Relaxed structures from a DFT study of Sc(Me-amd)3 adsorbed on Al/Sc-terminated Al3Sc(111) precovered with 6.9 CH3 per nm²

They can include metastable forms and reference structures, such as a clean host or a free molecule. Learned potentials proposed many of the starting structures, and made any amorphous part.

A slab (Al84C26H69N6Sc29), relaxed in rev-vdW-DF2 with the first 56 atoms held:
214
Lattice="15.3199 0 0 -7.66 13.2674 0 0 0 30" pbc="T T F"
Sc 0 0 6
Al 7.66 0 6
Al 2.736 0.948 6
Al 10.396 0.948 6
Sc 5.471 1.895 6
Al 13.131 1.895 6
Al 0.547 2.843 6
Al 8.207 2.843 6
Al 3.283 3.791 6
Sc 10.943 3.791 6
Al -1.641 4.738 6
Al 6.019 4.738 6
Sc 1.094 5.686 6
Al 8.754 5.686 6
Al -3.83 6.634 6
Al 3.83 6.634 6
Al -1.094 7.581 6
Sc 6.566 7.581 6
Al 1.641 8.529 6
Al 9.301 8.529 6
Sc -3.283 9.477 6
Al 4.377 9.477 6
Al -0.547 10.424 6
Al 7.113 10.424 6
Al -5.471 11.372 6
Sc 2.189 11.372 6
Al -2.736 12.32 6
Al 4.924 12.32 6
Al 6.019 0.316 8.364
Al 13.678 0.316 8.364
Al 1.094 1.264 8.364
Sc 8.754 1.264 8.364
Al 3.83 2.211 8.364
Al 11.49 2.211 8.364
Sc -1.094 3.159 8.364
Al 6.566 3.159 8.364
Al 1.641 4.107 8.364
Al 9.301 4.107 8.364
Sc 4.377 5.054 8.364
Al 12.037 5.054 8.364
Al -0.547 6.002 8.364
Al 7.113 6.002 8.364
Al 2.189 6.95 8.364
Sc 9.848 6.95 8.364
Al -2.736 7.897 8.364
Al 4.924 7.897 8.364
Sc 0 8.845 8.364
Al 7.66 8.845 8.364
Al -4.924 9.793 8.364
Al 2.736 9.793 8.364
Al -2.189 10.74 8.364
Sc 5.471 10.74 8.364
Al 0.547 11.688 8.364
Al 8.207 11.688 8.364
Sc -4.377 12.636 8.364
Al 3.283 12.636 8.364
Sc 12.037 0.59 10.75
Al 7.046 1.549 10.689
Al 12.52 3.443 10.69
Sc 7.658 4.385 10.743
Al 2.672 5.34 10.691
Sc -2.187 6.279 10.744
Al 8.141 7.237 10.689
Al -1.708 9.132 10.69
Al 3.765 11.026 10.692
Sc -1.096 11.964 10.749
Al -6.083 12.92 10.695
Al 4.35 0.618 10.775
Al -0.554 1.595 10.774
Sc 2.188 2.487 10.752
Al 9.825 2.514 10.768
Al 4.917 3.492 10.772
Al -0.024 4.408 10.77
Al 10.389 5.388 10.773
Al 5.445 6.306 10.774
Al 0.541 7.284 10.773
Al -4.402 8.199 10.774
Sc 3.283 8.174 10.751
Al 6.012 9.18 10.774
Al 1.069 10.096 10.772
Sc 8.755 10.067 10.754
Al -3.837 11.074 10.774
Al 6.541 11.99 10.775
Al 1.634 12.969 10.773
Al 7.569 0.164 12.986
Al 13.045 2.058 12.986
Al 3.197 3.956 12.989
Al 8.661 5.851 12.983
Al -1.183 7.748 12.985
Al 4.292 9.643 12.99
Al -5.558 11.535 12.995
Al 2.84 0.878 13.128
Al 8.308 2.771 13.092
Al -1.534 4.665 13.104
Al 6.086 4.682 13.15
Al -3.754 6.569 13.143
Al 3.935 6.566 13.125
Al 9.409 8.451 13.13
Al -0.441 10.357 13.119
Al 5.03 12.251 13.128
Sc 15.285 0.051 13.176
Al 10.464 0.889 13.151
Sc 5.436 1.948 13.17
Al 0.616 2.783 13.154
Sc 10.908 3.841 13.168
Sc 1.06 5.735 13.164
Sc 6.531 7.635 13.169
Al 1.71 8.472 13.153
Sc -3.318 9.526 13.169
Al 7.182 10.367 13.159
Sc 2.154 11.425 13.17
Al -2.668 12.262 13.155
C 9.189 3.237 14.947
C 3.731 1.333 15.002
C 0.465 1.891 15.048
C 5.956 3.771 15.039
C -0.643 5.141 14.96
C 11.418 5.627 15.015
C 4.823 7.014 14.999
C 1.564 7.569 15.043
C -5.009 8.867 15.006
C 7.049 9.45 15.043
C 0.453 10.818 14.991
C -2.814 11.347 15.039
C 5.917 12.705 15.004
C 2.658 13.258 15.043
H 10.241 3.038 15.248
H 0.406 4.902 15.245
H 0.69 0.831 15.296
H 4.789 1.123 15.271
H 6.197 2.713 15.279
H 11.708 4.585 15.272
H 1.796 6.509 15.284
H 5.882 6.807 15.263
H 7.283 8.389 15.276
H -3.947 8.657 15.264
H -2.583 10.285 15.27
H 1.506 10.594 15.268
H 2.892 12.2 15.288
H 6.974 12.49 15.276
H 8.899 4.193 15.408
H -0.911 6.111 15.409
H 9.369 0.24 15.541
H 13.296 0.395 15.47
H 3.186 0.537 15.539
H -0.483 2.15 15.544
H 3.448 2.29 15.467
H 8.642 2.44 15.481
H 5.011 4.016 15.549
H 6.762 4.33 15.542
H -1.22 4.38 15.515
H 10.45 5.833 15.503
H -3.127 6.234 15.519
H 4.282 6.215 15.535
H 0.61 7.814 15.535
H 4.54 7.969 15.469
H 9.777 8.058 15.536
H -5.292 9.818 15.484
H -0.105 10.027 15.521
H -3.763 11.592 15.542
H 0.175 11.776 15.458
H 5.368 11.91 15.538
H 11.118 0.548 15.557
H 1.27 2.441 15.562
H 2.361 8.124 15.563
H 6.106 9.697 15.554
H 7.857 9.998 15.555
H -2.011 11.891 15.562
H -1.037 8.751 17.046
H 7.092 6.328 17.282
H -2.732 9.147 17.391
H 8.196 7.695 17.529
N -2.286 7.13 17.645
N 9.127 5.839 17.693
C -1.89 8.52 17.713
H 9.74 1.933 17.82
H 11.479 2.245 17.921
H 7.745 2.892 17.885
H -0.486 3.542 17.924
C 7.961 6.677 17.872
N 10.322 3.977 17.971
C 9.116 4.544 18.035
H 0.613 5.622 17.974
H -5.233 9.504 17.972
N -2.06 4.96 18.136
C -1.469 6.154 18.063
H 0.33 7.37 18.187
C 10.501 2.581 18.293
Sc 11.266 5.964 18.261
H 6.979 4.406 18.425
C 7.888 3.798 18.493
C -0.031 6.372 18.46
C -1.314 3.816 18.607
H 13.34 2.946 18.67
H -1.613 8.848 18.734
H 7.638 6.758 18.928
C -5.167 9.293 19.049
N 10.602 7.934 19.233
H 10.473 2.377 19.383
H 8.016 3.469 19.536
H 0.088 6.242 19.548
H 9.148 9.481 19.477
H -4.475 10.042 19.482
H -0.872 3.964 19.613
N 11.169 6.105 20.393
C 10.757 7.39 20.427
H 11.75 4.338 21.317
C 11.413 5.347 21.594
H -5.125 9.136 21.591
C 10.508 8.097 21.736
H 10.51 5.229 22.225
H -3.117 5.789 22.235
H 9.729 7.571 22.31
H -3.901 8.086 22.354

A slab (Al84C26H69N6Sc29), relaxed in rev-vdW-DF2 with the first 56 atoms held:
214
Lattice="15.3199 0 0 -7.66 13.2674 0 0 0 30" pbc="T T F"
Sc 0 0 6
Al 7.66 0 6
Al 2.736 0.948 6
Al 10.396 0.948 6
Sc 5.471 1.895 6
Al 13.131 1.895 6
Al 0.547 2.843 6
Al 8.207 2.843 6
Al 3.283 3.791 6
Sc 10.943 3.791 6
Al -1.641 4.738 6
Al 6.019 4.738 6
Sc 1.094 5.686 6
Al 8.754 5.686 6
Al -3.83 6.634 6
Al 3.83 6.634 6
Al -1.094 7.581 6
Sc 6.566 7.581 6
Al 1.641 8.529 6
Al 9.301 8.529 6
Sc -3.283 9.477 6
Al 4.377 9.477 6
Al -0.547 10.424 6
Al 7.113 10.424 6
Al -5.471 11.372 6
Sc 2.189 11.372 6
Al -2.736 12.32 6
Al 4.924 12.32 6
Al 6.019 0.316 8.364
Al 13.678 0.316 8.364
Al 1.094 1.264 8.364
Sc 8.754 1.264 8.364
Al 3.83 2.211 8.364
Al 11.49 2.211 8.364
Sc -1.094 3.159 8.364
Al 6.566 3.159 8.364
Al 1.641 4.107 8.364
Al 9.301 4.107 8.364
Sc 4.377 5.054 8.364
Al 12.037 5.054 8.364
Al -0.547 6.002 8.364
Al 7.113 6.002 8.364
Al 2.189 6.95 8.364
Sc 9.848 6.95 8.364
Al -2.736 7.897 8.364
Al 4.924 7.897 8.364
Sc 0 8.845 8.364
Al 7.66 8.845 8.364
Al -4.924 9.793 8.364
Al 2.736 9.793 8.364
Al -2.189 10.74 8.364
Sc 5.471 10.74 8.364
Al 0.547 11.688 8.364
Al 8.207 11.688 8.364
Sc -4.377 12.636 8.364
Al 3.283 12.636 8.364
Sc 12.038 0.591 10.75
Al 7.046 1.55 10.689
Al 12.52 3.443 10.69
Sc 7.659 4.385 10.743
Al 2.671 5.34 10.692
Sc -2.187 6.279 10.744
Al 8.141 7.237 10.689
Al -1.707 9.132 10.689
Al 3.766 11.026 10.692
Sc -1.095 11.965 10.748
Al -6.084 12.921 10.694
Al 4.35 0.619 10.775
Al -0.553 1.596 10.774
Sc 2.188 2.488 10.752
Al 9.825 2.514 10.768
Al 4.917 3.493 10.772
Al -0.024 4.409 10.771
Al 10.389 5.389 10.772
Al 5.445 6.306 10.775
Al 0.541 7.285 10.773
Al -4.402 8.199 10.774
Sc 3.283 8.174 10.752
Al 6.013 9.18 10.774
Al 1.07 10.096 10.772
Sc 8.755 10.068 10.754
Al -3.837 11.074 10.774
Al 6.542 11.99 10.775
Al 1.634 12.969 10.772
Al 7.57 0.164 12.986
Al 13.046 2.058 12.987
Al 3.198 3.957 12.99
Al 8.662 5.851 12.984
Al -1.182 7.749 12.985
Al 4.292 9.643 12.991
Al -5.558 11.536 12.993
Al 2.84 0.879 13.127
Al 10.466 0.889 13.15
Al 8.31 2.771 13.091
Al -1.533 4.666 13.107
Al -3.753 6.57 13.143
Al 3.935 6.566 13.127
Al 9.409 8.452 13.127
Al -0.441 10.357 13.117
Al 5.031 12.251 13.127
Sc 15.286 0.052 13.176
Sc 5.437 1.948 13.17
Al 0.616 2.784 13.156
Sc 10.909 3.841 13.167
Al 6.088 4.682 13.152
Sc 1.06 5.736 13.166
Sc 6.531 7.635 13.17
Al 1.71 8.472 13.153
Sc -3.317 9.526 13.167
Al 7.183 10.367 13.16
Sc 2.155 11.424 13.169
Al -2.667 12.264 13.153
C 9.195 3.233 14.946
C 3.731 1.334 15.001
C 0.466 1.892 15.05
C 5.959 3.769 15.041
C -0.645 5.144 14.965
C 11.419 5.633 15.016
C 4.821 7.016 15.001
C 1.561 7.571 15.043
C -5.009 8.869 15.001
C 7.052 9.449 15.046
C 0.454 10.817 14.989
C -2.815 11.351 15.035
C 5.918 12.705 15.004
C 2.659 13.256 15.041
H 10.248 3.036 15.244
H 0.404 4.906 15.25
H 0.689 0.832 15.297
H 4.789 1.122 15.27
H 6.198 2.71 15.279
H 11.707 4.591 15.274
H 1.794 6.512 15.286
H 5.881 6.811 15.267
H 7.285 8.388 15.278
H -3.948 8.656 15.261
H -2.588 10.288 15.265
H 1.508 10.595 15.267
H 2.894 12.198 15.286
H 6.974 12.491 15.276
H 8.904 4.188 15.41
H -0.914 6.114 15.413
H 9.369 0.237 15.539
H 13.296 0.395 15.47
H 3.185 0.539 15.538
H -0.482 2.151 15.546
H 3.45 2.291 15.466
H 8.651 2.433 15.477
H 6.768 4.325 15.544
H -1.221 4.383 15.519
H 10.45 5.84 15.503
H -3.126 6.242 15.519
H 4.282 6.216 15.537
H 0.606 7.816 15.533
H 4.536 7.971 15.47
H 9.773 8.064 15.533
H -5.289 9.823 15.476
H -0.102 10.024 15.517
H -3.763 11.598 15.539
H 0.174 11.774 15.458
H 5.369 11.91 15.538
H 11.119 0.547 15.555
H 1.271 2.441 15.563
H 5.016 4.016 15.552
H 2.356 8.129 15.564
H 6.108 9.696 15.556
H 7.859 9.997 15.557
H -2.01 11.891 15.56
H -1.154 8.915 17.056
H 7.079 6.126 17.298
H -2.866 9.229 17.4
H 8.109 7.553 17.521
N -2.326 7.232 17.639
N 9.141 5.753 17.696
C -1.996 8.639 17.718
H 9.955 1.891 17.791
H 7.881 2.773 17.833
H 11.68 2.291 17.852
H -0.396 3.701 17.949
C 7.932 6.529 17.876
H -5.388 9.472 17.907
N 10.437 3.959 17.956
C 9.202 4.459 18.032
H 0.633 5.837 18.046
C -1.469 6.298 18.073
N -2.005 5.08 18.155
H 0.283 7.582 18.153
C 10.695 2.57 18.253
Sc 11.275 5.992 18.25
C 8.021 3.643 18.494
H 7.09 4.221 18.502
C -0.046 6.588 18.477
C -1.213 3.975 18.646
H -1.736 8.971 18.743
H 13.469 3.089 18.757
H 7.614 6.603 18.935
C -5.318 9.277 18.987
N 10.512 7.942 19.19
H 10.706 2.351 19.341
H 8.986 9.422 19.406
H -4.666 10.063 19.415
H 8.204 3.251 19.506
H -0.749 4.171 19.632
H 0.058 6.527 19.573
N 11.167 6.162 20.38
C 10.691 7.425 20.392
H 11.863 4.453 21.332
H 9.985 9.138 21.526
C 11.459 5.442 21.593
C 10.406 8.141 21.689
H 10.565 5.273 22.224
H -3.105 5.946 22.227
H 9.703 7.556 22.302
H -3.989 8.243 22.278

A slab (Al84C26H69N6Sc29), relaxed in rev-vdW-DF2 with the first 56 atoms held:
214
Lattice="15.3199 0 0 -7.66 13.2674 0 0 0 30" pbc="T T F"
Sc 0 0 6
Al 7.66 0 6
Al 2.736 0.948 6
Al 10.396 0.948 6
Sc 5.471 1.895 6
Al 13.131 1.895 6
Al 0.547 2.843 6
Al 8.207 2.843 6
Al 3.283 3.791 6
Sc 10.943 3.791 6
Al -1.641 4.738 6
Al 6.019 4.738 6
Sc 1.094 5.686 6
Al 8.754 5.686 6
Al -3.83 6.634 6
Al 3.83 6.634 6
Al -1.094 7.581 6
Sc 6.566 7.581 6
Al 1.641 8.529 6
Al 9.301 8.529 6
Sc -3.283 9.477 6
Al 4.377 9.477 6
Al -0.547 10.424 6
Al 7.113 10.424 6
Al -5.471 11.372 6
Sc 2.189 11.372 6
Al -2.736 12.32 6
Al 4.924 12.32 6
Al 6.019 0.316 8.364
Al 13.678 0.316 8.364
Al 1.094 1.264 8.364
Sc 8.754 1.264 8.364
Al 3.83 2.211 8.364
Al 11.49 2.211 8.364
Sc -1.094 3.159 8.364
Al 6.566 3.159 8.364
Al 1.641 4.107 8.364
Al 9.301 4.107 8.364
Sc 4.377 5.054 8.364
Al 12.037 5.054 8.364
Al -0.547 6.002 8.364
Al 7.113 6.002 8.364
Al 2.189 6.95 8.364
Sc 9.848 6.95 8.364
Al -2.736 7.897 8.364
Al 4.924 7.897 8.364
Sc 0 8.845 8.364
Al 7.66 8.845 8.364
Al -4.924 9.793 8.364
Al 2.736 9.793 8.364
Al -2.189 10.74 8.364
Sc 5.471 10.74 8.364
Al 0.547 11.688 8.364
Al 8.207 11.688 8.364
Sc -4.377 12.636 8.364
Al 3.283 12.636 8.364
Al 4.369 0.629 10.722
Al 7.082 1.595 10.737
Sc 2.201 2.519 10.743
Al 4.927 3.485 10.718
Al 12.551 3.461 10.749
Al 0.002 4.424 10.734
Al 2.742 5.365 10.709
Al 0.584 7.279 10.684
Al 8.146 7.256 10.7
Sc 3.298 8.201 10.68
Al -1.653 9.145 10.746
Al 6.006 9.132 10.731
Sc 8.78 10.082 10.729
Al -3.792 11.011 10.745
Al 3.838 11.015 10.731
Al -6.04 12.923 10.737
Al 1.682 12.951 10.736
Sc 12.049 0.629 10.8
Al -0.514 1.565 10.781
Al 9.829 2.56 10.759
Sc 7.621 4.426 10.756
Al 10.391 5.362 10.761
Sc -2.171 6.33 10.782
Al 5.421 6.293 10.818
Al -4.402 8.205 10.79
Al 1.118 10.103 10.756
Sc -1.08 12.014 10.752
Al 6.567 11.989 10.761
Al 8.664 5.847 12.943
Al 7.056 10.279 12.935
Al 7.593 0.138 13.013
Al 2.858 0.915 13.02
Al 3.317 3.932 13.027
Al -1.501 4.758 13.038
Sc 1.088 5.694 13.02
Al -0.386 10.473 13.038
Al -5.512 11.454 13.045
Al -2.788 12.185 13.044
Al 10.32 0.855 13.087
Sc 5.46 1.917 13.071
Al 13.101 2.018 13.091
Al 11.43 6.504 13.07
Al -1.034 7.742 13.074
Al 1.686 8.445 13.083
Sc 2.205 11.383 13.136
Al 5.017 12.242 13.088
Al 0.636 2.754 13.157
Al 8.221 2.954 13.154
Sc 10.927 3.788 13.199
Al 3.79 6.66 13.207
Al 9.31 8.513 13.206
Sc -3.274 9.424 13.207
Al 4.331 9.479 13.207
Sc 7.65 13.24 13.196
Sc 6.479 7.596 13.278
Al 5.902 4.755 13.683
C 6.892 0.73 14.906
C 3.594 1.453 14.913
C -0.581 5.275 14.895
C 0.535 10.832 14.926
C 9.007 3.309 15.047
C 11.221 5.668 15.004
C -1.689 8.265 15.009
C -2.822 11.439 15.006
C -6.181 11.87 14.99
C 5.84 12.365 14.986
C 2.714 13.138 14.977
H 6.553 1.77 15.093
C 0.365 1.898 15.051
C 12.544 2.513 15.06
H 0.224 6.034 15.052
C 10.249 8.759 15.061
H 4.647 1.476 15.232
H 1.58 10.53 15.159
H 3.077 12.105 15.178
H -0.249 1.001 15.259
H 3.139 2.381 15.283
H 10.041 3.558 15.327
H -3.993 8.727 15.293
H -3.477 10.62 15.343
H 5.434 11.385 15.289
H 6.895 12.299 15.281
H -6.548 12.849 15.336
H 11.15 0.492 15.441
H 7.858 0.726 15.429
H 11.503 2.578 15.409
H 11.692 4.748 15.38
H -1.433 5.73 15.419
H 10.198 5.717 15.405
H -0.649 8.159 15.357
H -1.972 9.267 15.357
H -0.026 10.041 15.441
H 8.484 11.094 15.414
H 6.237 0.048 15.459
H 3.169 0.627 15.508
H 13.104 3.346 15.505
H 8.414 4.143 15.452
H -0.286 4.398 15.483
H -3.539 6.457 15.522
H 9.884 7.828 15.517
H -1.842 11.292 15.476
H -5.213 11.786 15.503
H 0.317 11.769 15.457
H -3.268 12.324 15.485
H 9.468 0.005 15.584
H 12.92 1.606 15.555
H 1.3 1.779 15.611
H 8.792 2.405 15.635
H -0.217 2.672 15.569
H 2.27 4.568 15.64
N 6.521 7.374 15.62
H -2.268 7.545 15.597
H -5.489 9.597 15.63
H 5.38 13.115 15.643
N 6.153 5.075 15.656
H 6.859 9.431 15.782
H 5.109 3.334 16.111
C 6.689 6.169 16.212
Sc 4.151 7.693 16.162
C 7.104 8.518 16.34
H 8.196 8.458 16.432
C 5.922 3.932 16.542
H 6.805 3.281 16.658
C 2.416 4.703 16.725
H 0.768 7.203 16.841
N 3.352 5.777 16.943
N 2.32 8.588 16.878
N 4.191 9.813 17.047
H 2.779 3.737 17.129
H 1.421 4.892 17.176
H 8.55 6.461 17.205
H 0.243 8.828 17.326
C 7.552 6.056 17.447
C 1.069 8.097 17.405
H 6.687 8.61 17.357
C 2.92 9.652 17.423
H 6.013 10.793 17.404
H 5.594 4.259 17.541
H 4.604 11.844 17.567
C 4.972 10.817 17.747
H 7.681 5.019 17.767
C 3.74 6.068 18.184
N 4.611 7.078 18.246
H 2.462 11.62 18.161
H 7.158 6.642 18.286
H 1.156 10.431 18.412
C 2.242 10.57 18.407
H 1.144 7.802 18.471
H 4.978 10.66 18.843
H 3.404 4.252 19.286
H 5.708 8.48 19.33
C 3.205 5.331 19.385
H 2.111 5.443 19.442
H 2.618 10.392 19.429
C 4.987 7.671 19.508
H 4.13 8.118 20.052
H 5.472 6.952 20.195
H 3.644 5.684 20.324

A slab (Al84C26H69N6Sc29), relaxed in rev-vdW-DF2 with the first 56 atoms held:
214
Lattice="15.3199 0 0 -7.66 13.2674 0 0 0 30" pbc="T T F"
Sc 0 0 6
Al 7.66 0 6
Al 2.736 0.948 6
Al 10.396 0.948 6
Sc 5.471 1.895 6
Al 13.131 1.895 6
Al 0.547 2.843 6
Al 8.207 2.843 6
Al 3.283 3.791 6
Sc 10.943 3.791 6
Al -1.641 4.738 6
Al 6.019 4.738 6
Sc 1.094 5.686 6
Al 8.754 5.686 6
Al -3.83 6.634 6
Al 3.83 6.634 6
Al -1.094 7.581 6
Sc 6.566 7.581 6
Al 1.641 8.529 6
Al 9.301 8.529 6
Sc -3.283 9.477 6
Al 4.377 9.477 6
Al -0.547 10.424 6
Al 7.113 10.424 6
Al -5.471 11.372 6
Sc 2.189 11.372 6
Al -2.736 12.32 6
Al 4.924 12.32 6
Al 6.019 0.316 8.364
Al 13.678 0.316 8.364
Al 1.094 1.264 8.364
Sc 8.754 1.264 8.364
Al 3.83 2.211 8.364
Al 11.49 2.211 8.364
Sc -1.094 3.159 8.364
Al 6.566 3.159 8.364
Al 1.641 4.107 8.364
Al 9.301 4.107 8.364
Sc 4.377 5.054 8.364
Al 12.037 5.054 8.364
Al -0.547 6.002 8.364
Al 7.113 6.002 8.364
Al 2.189 6.95 8.364
Sc 9.848 6.95 8.364
Al -2.736 7.897 8.364
Al 4.924 7.897 8.364
Sc 0 8.845 8.364
Al 7.66 8.845 8.364
Al -4.924 9.793 8.364
Al 2.736 9.793 8.364
Al -2.189 10.74 8.364
Sc 5.471 10.74 8.364
Al 0.547 11.688 8.364
Al 8.207 11.688 8.364
Sc -4.377 12.636 8.364
Al 3.283 12.636 8.364
Al 7.048 1.549 10.691
Sc 2.188 2.485 10.749
Al 12.519 3.445 10.692
Sc 7.66 4.383 10.748
Al 2.67 5.338 10.692
Sc -2.19 6.279 10.748
Al 8.14 7.235 10.692
Sc 3.282 8.174 10.747
Al -1.708 9.131 10.69
Sc 8.754 10.068 10.748
Al 3.764 11.027 10.689
Sc -1.094 11.963 10.75
Al -6.084 12.92 10.692
Al 4.351 0.616 10.774
Sc 12.037 0.592 10.75
Al -0.554 1.597 10.774
Al 9.823 2.514 10.773
Al 4.917 3.49 10.772
Al -0.024 4.41 10.772
Al 10.389 5.388 10.773
Al 5.444 6.303 10.774
Al 0.54 7.284 10.774
Al -4.403 8.2 10.774
Al 6.01 9.177 10.774
Al 1.068 10.094 10.774
Al -3.837 11.072 10.773
Al 6.54 11.99 10.771
Al 1.634 12.97 10.772
Al 7.572 0.164 12.989
Al 13.045 2.06 12.99
Al 3.193 3.951 12.987
Al 8.666 5.85 12.985
Al -1.185 7.748 12.986
Al 4.283 9.642 12.988
Al -5.561 11.533 12.989
Al 2.84 0.873 13.122
Al 8.313 2.775 13.121
Al -1.536 4.67 13.11
Al 6.089 4.678 13.148
Al 3.932 6.56 13.119
Al 9.406 8.458 13.124
Al -0.441 10.354 13.123
Al 7.177 10.361 13.141
Al 5.028 12.248 13.119
Sc 15.283 0.048 13.168
Al 10.464 0.894 13.151
Sc 5.436 1.944 13.169
Al 0.616 2.783 13.157
Sc 10.909 3.844 13.171
Sc 1.061 5.741 13.172
Al -3.763 6.577 13.155
Sc 6.525 7.628 13.174
Al 1.715 8.472 13.151
Sc -3.318 9.528 13.172
Sc 2.153 11.426 13.165
Al -2.667 12.257 13.152
C 3.739 1.31 14.995
C 0.469 1.862 15.042
C 9.202 3.227 14.996
C 5.953 3.774 15.035
C -0.655 5.132 14.98
C 11.417 5.664 15.044
C 4.818 7.015 14.977
C 1.566 7.553 15.023
C -5.04 8.911 15.004
C 7.022 9.439 15.022
C 0.457 10.789 14.996
C -2.804 11.34 15.039
C 5.92 12.687 14.997
C 2.655 13.257 15.035
H 0.687 0.798 15.277
H 4.797 1.093 15.259
H 6.174 2.713 15.281
H 10.258 3.009 15.268
H 11.658 4.606 15.284
H 0.403 4.928 15.258
H 1.828 6.503 15.277
H 5.869 6.789 15.263
H 7.279 8.387 15.273
H -3.981 8.71 15.277
H -2.561 10.282 15.277
H 1.517 10.573 15.254
H 2.868 12.192 15.267
H 6.976 12.468 15.268
H -0.942 6.089 15.444
H 9.371 0.248 15.539
H 13.296 0.369 15.477
H 3.192 0.515 15.53
H -0.474 2.122 15.547
H 3.465 2.265 15.466
H 8.651 2.435 15.531
H 5.007 4.037 15.529
H 8.925 4.185 15.462
H -1.2 4.335 15.513
H 6.757 4.324 15.55
H 10.468 5.907 15.547
H 4.259 6.233 15.523
H 0.613 7.779 15.528
H 4.54 7.968 15.455
H 9.74 8.109 15.537
H 6.062 9.663 15.512
H -5.332 9.866 15.468
H -0.081 9.988 15.532
H 7.804 10.016 15.541
H -3.751 11.582 15.546
H 0.18 11.743 15.472
H 5.369 11.881 15.513
H 11.127 0.522 15.557
H 1.283 2.396 15.558
H -3.104 6.224 15.556
H 2.351 8.117 15.559
H -2.002 11.897 15.552
H 2.481 4.046 16.404
H 3.801 11.112 17.024
C 2.797 4.253 17.448
H 3.885 4.084 17.483
H 2.298 10.433 17.676
H 0.245 4.161 17.792
N 2.517 5.616 17.832
C 3.383 10.498 17.843
H 5.95 10.972 17.817
H 7.618 7.482 17.87
N 3.933 9.159 17.863
H -0.786 5.591 18.04
H 2.327 3.491 18.098
C 5.228 8.955 18.148
H 7.231 9.775 18.147
C 1.315 5.989 18.293
N 5.542 7.664 18.299
C 0.12 5.074 18.384
C 6.206 10.075 18.395
H -0.737 7.902 18.517
N 1.277 7.248 18.739
C 6.879 7.25 18.662
H 6.886 6.16 18.806
H 3.544 11.061 18.784
Sc 3.473 7.278 18.911
C 0.065 7.819 19.277
H -0.05 4.787 19.436
H 6.18 10.346 19.464
H 7.241 7.709 19.602
H 0.278 8.836 19.636
H -0.351 7.247 20.13
H 4.18 3.994 20.183
N 3.893 5.998 20.655
N 3.484 8.182 20.926
H 2.97 10.198 20.993
C 3.931 4.611 21.057
H 2.965 4.241 21.453
C 3.547 6.974 21.497
C 2.99 9.324 21.658
H 4.703 4.41 21.824
H 1.96 9.185 22.045
H 3.63 9.588 22.522
C 3.2 6.75 22.948
H 2.111 6.837 23.092
H 3.514 5.761 23.299
H 3.668 7.517 23.58
